First-principles data

compound & system & method & remark & result \\
\hline
dissociation of SiOC(CH3)(CHC(CH3)(O))* into acac* and Si* on Rh(111) & acac: acetylacetonate & RPBE//rev-vdW-DF2 & not checked against measurements & energy of reaction with all species adsorbed separately 0.37 eV \\
the reaction BC* → B* + C* on Al/Rh-terminated RhAl(110) & - & optB88-vdW//rev-vdW-DF2 & not checked against measurements & energy of reaction with all species adsorbed separately 0.78 eV \\
OH-terminated amorphous Al2O3 (7.2 OH nm⁻²) & reaction MoCl5 → MoCl4* + Cl* at a full inhibitor layer of benzotriazole (bound by benzotriazole + OH* → C6H4N3* + H2O; 3.6 per nm²), less one molecule per cell,, surface cell area 1.11 nm² & HSE06-D3(BJ)//r²SCAN+rVV10 & not checked against measurements; a product has no bond to the surface, and might desorb; one patch of a glass that a learned potential made; other bonds change too; the slab has a lower form & reaction energy to the adsorbed products, relative to the separated reactants -2.24 eV \\
formation of NH2* and C* from CNH2* on the Si-terminated (011) facet of RhSi in the MnP structure (axis convention b < a < c) & - & r²SCAN+rVV10//rev-vdW-DF2 & not checked against measurements & energy of reaction with all species adsorbed separately -0.07 eV \\
the reaction CH3CH(CH)NC(CH3)NCH(CH3)CH3* → CH3CH(CH)NC(CH3)NCH(CH2)CH3* + H* on Co(0001) & - & rev-vdW-DF2 & not checked against measurements & energy of reaction with all species adsorbed separately -0.06 eV \\
CHCHCHCHCHO* + O* -> CHCHCCHCHO* + OH* on Ru (0001) & - & RPBE//rev-vdW-DF2 & not checked against measurements & energy of reaction with all species adsorbed separately 0.39 eV \\
the reaction CH3C* → CH2C* + H* on Al-terminated RuAl(100) & - & RPBE//rev-vdW-DF2 & not checked against measurements & energy of reaction with all species adsorbed separately 0.19 eV \\
reaction Ru(Me-amd)2* → Ru(CH3NC(CH3)NCH2)(Me-amd)* + H* on Ru/Si-terminated CsCl-type RuSi(110) & Me-amd: N,N'-dimethylacetamidinate & RPBE//rev-vdW-DF2 & this method puts whole depositions too far uphill & energy of reaction with all species adsorbed separately 0.59 eV \\
surface reaction MoO(ads) → Mo(ads) + O(ads) on Mo(321) & - & optB88-vdW//rev-vdW-DF2 & this method puts whole depositions too far uphill & energy of reaction with all species adsorbed separately 0.19 eV \\
amorphous HfO2 with 6.7 OH per nm² & reaction O-H* + Hf(MeCp)2Me(OMe) → O-Hf(MeCp)2(OMe)* + CH4 (Hf(MeCp)2Me(OMe) = methoxo(methyl)bis(methylcyclopentadienyl)hafnium) at a full inhibitor layer of acetylacetone (enol) (bound by Hacac + OH* → C5H7O2* + H2O; 3.3 per nm²), less one molecule per cell,, 1.19 nm² cell & optB88-vdW//r²SCAN+rVV10 & not checked against measurements; one patch of a glass that a learned potential made & reaction energy to the adsorbed products, relative to the separated reactants -1.39 eV \\
clean Si(001)-2×1 & reaction AsH3(g) → AsH2* + H* (dissociative adsorption) at neighbouring atoms of two dimers in one row (bare Ge and bare Ge), 2.36 nm² cell & rev-vdW-DF2//r²SCAN+rVV10 & not checked against measurements; a state with two lone dangling bonds may have a lower, spin-polarized form & energy change on going from the separated reactants to the product -1.25 eV \\
amorphous Si3N4 with 4.3 NH2 and 4.3 NH per nm² & reaction N-H* + HfCl4 → N-HfCl3* + HCl (first ligand exchange), 1.16 nm² supercell & HSE06-D3(BJ)//r²SCAN+rVV10 & not checked against measurements; its edge-sharing tetrahedra may be unusually reactive; one patch of a glass that a learned potential made & overall reaction energy, from separated reactants to separated products -0.87 eV; energy of reaction from isolated reactants to adsorbed products, before any product desorbs -1.30 eV; product desorption energy 0.43 eV \\